Calculations on a Zn atom (bonded to 4 O; 3.03 Å from the defect) at an O vacancy holding one H (charge -1; as H on metal; the missing O was bonded to 1 In, 2 Ga and 1 Zn; nearest metals Ga at 1.8 Å, In at 2.5 Å, Ga at 2.5 Å, Zn at 2.7 Å and Zn at 2.9 Å) in amorphous InGaZnO4 with a low mass density of 5.53 g cm⁻³ with r2SCAN (remark: not checked against measurements; a learned potential made the glass; it may ionize in a larger cell; metals trap two of the electrons, and in HSE06 such forms are almost never as stable as charge +1; includes a lasting rearrangement of the glass; without the cell's charged background, about 0.2 eV higher per unit of positive charge; with the core hole its sign may differ) yield an initial-state Zn 1s binding-energy shift (relative to its element's mean in the defect-free film) of 0.63 eV and an initial-state Zn 1s binding-energy shift (relative to the same atom without the defect) of 0.02 eV.